DD-r²SCANH with spin-orbit coupling gives Na2ThF6 (space group P321) a difference between the lowest direct and fundamental band gaps (E_dir − Eg) in DD-r2SCANH of 0.11 eV.
r²SCAN's bands fitted to HSE06's (with spin-orbit coupling) predicts that Li₂CoRhS₄ (space group #10) (temperature: 300, bands: hse06, carriers: holes, doping: 19) has an electronic band gap used (HSE06 hybrid functional, spin-orbit effects included) of 1.83 eV.